Simulation summary

At the r²SCAN+rVV10 level, the reaction [C4H9S]* + MoO2(acac)2 → acac* + [C4H9S]MoO2(acac) (MoO2(acac)2 = bis(acetylacetonato)dioxomolybdenum) at a full inhibitor layer of butanethiol (bound by BuSH → C4H9S* + ½ H2; 5.6 per nm²), less one molecule per cell, on clean (100)-oriented TiN surface (1.78 nm² cell) (remark: not checked against measurements; a higher saddle may lie on the way; a structure isn't fully relaxed; from a constrained structure, not a true saddle; its electronic state is in doubt; the reference layer relaxed to a lower form) shows an energy barrier with respect to the adsorbed state of 2.68 eV.
At the transition-state theory on r²SCAN+rVV10 level, the reaction [C6H5N]H* + SiH(NMe2)3 → [C6H5N]SiH(NMe2)2* + HNMe2 (SiH(NMe2)3 = tris(dimethylamino)silane) at a full inhibitor layer of aniline (bound by aniline → C6H6N* + ½ H2; 2.7 per nm²) on bare W(110) surface (1.48 nm² cell, gas at 10 Pa) (remark: not checked against measurements; with estimated vibrations) shows a log10 of the net rate per site in s⁻¹ at 150 °C, for this reaction in the absence of competing ones of -18.9, a log10 of the net rate per site in s⁻¹ at 250 °C, for this reaction in the absence of competing ones of -16.0 and a log10 of the net rate per site in s⁻¹ at 350 °C, for this reaction in the absence of competing ones of -14.1.
According to transition-state theory on r²SCAN+rVV10, the reaction Ru(EtCp)2 → C14H17Ru* + H* (by C-H scission; Ru(EtCp)2 = bis(ethylcyclopentadienyl)ruthenium) at a full inhibitor layer of CF3C2H4SH (bound by CF3C2H4SH → C3H4SF3* + ½ H2; 5.7 per nm²), less one molecule per cell, on bare Ru(0001) surface (1.57 nm² cell, gas at 10 Pa) (remark: not checked against measurements; assumes that the H is carried off; the reference layer relaxed to a lower form; with estimated vibrations) has a log10 of the net rate per site in s⁻¹ at 150 °C, for this reaction in the absence of competing ones of -9.2, a log10 of the net rate per site in s⁻¹ at 250 °C, for this reaction in the absence of competing ones of -7.8 and a log10 of the net rate per site in s⁻¹ at 350 °C, for this reaction in the absence of competing ones of -6.8.
At the transition-state theory on HSE06-D3(BJ)//r²SCAN+rVV10 level, the reaction O-H* + Si2H6 → O-SiH3* + SiH4 on amorphous HfO2 with 6.7 OH per nm² (1.19 nm² cell, gas at 10 Pa) (remark: r2SCAN+rVV10 missed its lab check on sticking probabilities; one patch of a glass that a learned potential made; with estimated vibrations) shows a log10[k(250 °C)/s⁻¹] for the adsorbed precursor state reacting of 2.0.
At the transition-state theory on HSE06-D3(BJ)//r²SCAN+rVV10 level, the reaction Mo(PhEt)(PhEt·H)* + H2 → MoH(PhEt)* + PhEt·H2 on methylated amorphous SiO2 (a model of SiOCH), with 2.8 Si-CH3 and 1.4 OH per nm², carrying the product of O-H* + Mo(PhEt)2 → O-Mo(PhEt)(PhEt·H)* (1.45 nm² cell, gas at 10 Pa) (remark: not checked against measurements; a lower path may exist; one patch of a glass that a learned potential made; the precursor's own reaction is doubtful; the slab may have a lower form) shows a log10 of the net rate per site in s⁻¹ at 150 °C, for this reaction in the absence of competing ones of -8.4, a log10 of the net rate per site in s⁻¹ at 250 °C, for this reaction in the absence of competing ones of -6.3, a log10 of the net rate per site in s⁻¹ at 350 °C, for this reaction in the absence of competing ones of -4.9 and a log10 of the net rate per site in s⁻¹ at 450 °C, for this reaction in the absence of competing ones of -3.9.
At the rev-vdW-DF2//r²SCAN+rVV10 level, (cyclopentadienyl)tris(dimethylamido)hafnium adsorbed on a full inhibitor layer of thiophene (bound by thiophene → C4H3S* + ½ H2; 4.7 per nm²) on bare Cu(111) surface (1.48 nm² cell) (remark: not checked against measurements) shows a molecular adsorption energy (negative if bound) of -0.55 eV.
According to transition-state theory on optB88-vdW//r²SCAN+rVV10, the reaction C5H7O2* + H2O → Hacac + OH* at a full inhibitor layer of acetylacetone (enol) (bound by Hacac → C5H7O2* + ½ H2; 2.7 per nm²) on bare Co(0001) surface (1.47 nm² cell, gas at 10 Pa) (remark: r2SCAN+rVV10 missed its lab check on layers' densities and losses; a higher saddle may lie on the way) has an activation energy of the reaction from the adsorbed state, from the local Arrhenius slope at 250 °C of 0.68 eV, a log10[k(250 °C)/s⁻¹] for the adsorbed precursor state reacting of 4.3, a lg(k_rev/s⁻¹), T = 250 °C of 12.7 and a log10 of the reactive sticking coefficient at 250 °C of -7.8.
According to transition-state theory on rev-vdW-DF2//r²SCAN+rVV10, bis(acetylacetonato)dicarbonylruthenium adsorbed on wz-CoO(0001) with 5.7 bridging OH nm⁻², as a model of the native oxide on cobalt (1.40 nm² cell, gas at 10 Pa) (remark: not checked against measurements; a lower, reacted state exists; this method nearly closes the oxide's gap) has a log10 of the equilibrium site occupancy (fraction of sites) by the intact molecule at 250 °C, neglecting reactions of -8.3.